Simulation summary

Task: estimate the hybrid DFT (HSE06) result for the (100) surface of TiRh2Si (I4/mmm) (5.9 Å film).
Answer: theoretical band gap 0.00 eV

Q: What does DFT-PBEsol give for a (101̄0)-oriented hexagonal Y₂RuFe₃ surface (P6₃/mmc) (8.7 Å thick film)?
A: The theoretical band gap is 0.00 eV.

Q: What does HSE06+D3 give for a two-dimensional (2D) nanosheet of rhombohedral ScI₃ (scandium iodide) (R3̄) (thickness 1 layer)?
A: The theoretical band gap is 3.31 eV.

Q: What does hybrid DFT (HSE06) give for trigonal Hf₂NiCu₃Al₂ (P3m1)?
A: The theoretical band gap is 0.00 eV.

Task: estimate the HISS result for a slab model of the (001) surface of MgAs₂ (roughly 8 Å in thickness, outermost As sites occupied by Sb).
Answer: theoretical band gap 1.73 eV

Task: estimate the DFT-PBEsol result for a (001)-oriented monoclinic FePdSb₄ surface (P2₁/c) (9.6 Å thick film).
Answer: theoretical band gap 0.00 eV

Q: What does DFT (r2SCAN) give for rhombohedral KTmS₂ (R3̄m) (remark: doubtful: the gap is so narrow that the bands may be crossed or inverted)?
A: The theoretical band gap is 0.12 eV.

Q: What does HISS give for the (110) surface of Y5NiAu4 (P4/mmm) (5.0 Å film)?
A: The theoretical band gap is 0.00 eV.

Q: What does DFT-PBEsol give for a (112̄0)-oriented trigonal Cs₂KI₃ surface (P3̄m1) (10.5 Å thick film)?
A: The theoretical band gap is 3.57 eV.

Q: What does hybrid DFT (HSE06) give for monoclinic Sr₃Ca₃HfO₈ (C2/m)?
A: The theoretical band gap is 5.36 eV.

Task: estimate the HSE12s result for a (100)-oriented tetragonal HfTaC₂ surface (P4/nmm) (9.6 Å thick film).
Answer: theoretical band gap 0.00 eV

Q: What does HISS give for monoclinic CuMnBiSe₃ (P2₁/m) (remark: not the ground state)?
A: The theoretical band gap is 0.99 eV.

Task: estimate the DFT (r2SCAN) result for a (110)-oriented Heusler TiPd₂Al surface (19.7 Å thick film).
Answer: theoretical band gap 0.00 eV

Task: estimate the hybrid DFT (HSE06) result for Co12Ni3Pd (P-6m2).
Answer: theoretical band gap 0.00 eV

Q: What does HISS give for the (001) surface of YBiO4 (P2/c) (10.9 Å film)?
A: The theoretical band gap is 3.27 eV.

Q: What does hybrid DFT (HSE06) give for a (112̄0)-oriented trigonal ScAu₂AgGa₂ surface (P3̄m1) (4.4 Å thick film)?
A: The theoretical band gap is 0.00 eV.

Q: What does hybrid DFT (HSE06) give for cubic Sr₆AlInO₂ (Fm3̄m)?
A: The theoretical band gap is 0.00 eV.

Task: estimate the B3PW91 result for monoclinic BaCoS₂O₈ (C2/m).
Answer: theoretical band gap 4.40 eV

Task: estimate the DFT (LDA) result for CsPbInBr4Cl2 (C2).
Answer: theoretical band gap 2.53 eV

Q: What does hybrid DFT (HSE06) give for rhombohedral NbIr₃ (R3̄m)?
A: The theoretical band gap is 0.00 eV.

Task: estimate the optB86b-vdW result for tetragonal Ag₂In₂Sn (P4/mbm).
Answer: theoretical band gap 0.00 eV

Task: estimate the HSEsol result for the (110) surface of Fe4Pt3Ni (P4/mmm) (5.6 Å film).
Answer: theoretical band gap 0.00 eV

Q: What does HSE06+D3(BJ) give for monoclinic BiSbSSeTe (C2/m)?
A: The theoretical band gap is 0.17 eV.

Q: What does DFT (r2SCAN) give for a (110)-oriented orthorhombic Sn₂OFBr surface (Cmme) (7.7 Å thick film)?
A: The theoretical band gap is 2.12 eV.

Task: estimate the HISS+SOC result for a (110)-oriented tetragonal Y₂SbTe surface (P4/mmm) (18.3 Å thick film).
Answer: theoretical band gap 0.00 eV

Task: estimate the hybrid DFT (HSE06) result for orthorhombic Rh₃Ga (Pmmn).
Answer: theoretical band gap 0.00 eV

Q: What does hybrid DFT (HSE06) give for a (110)-oriented cubic NaSrAs surface (F4̄3m) (15.1 Å thick film)?
A: The theoretical band gap is 1.45 eV.

Task: estimate the PBE0 result for triclinic Cs₃RbLi₄Si₂O₈ (P1).
Answer: theoretical band gap 6.48 eV

Q: What does HISS+SOC give for a slab model of the (110) surface of SrLaAgIn (roughly 8 Å in thickness, outermost In sites occupied by Zn)?
A: The theoretical band gap is 0.00 eV.

Q: What does DFT (r2SCAN) give for the (110) surface of Ta2CN (Cmc21) (12.4 Å film)?
A: The theoretical band gap is 0.00 eV.

Q: What does DFT (r2SCAN) give for a (100)-oriented orthorhombic CoIn₂ surface (Fddd) (6.4 Å thick film)?
A: The theoretical band gap is 0.00 eV.

Q: What does hybrid DFT (HSE06) give for tetragonal Cr₃Rh₄ (I4/mmm)?
A: The theoretical band gap is 0.00 eV.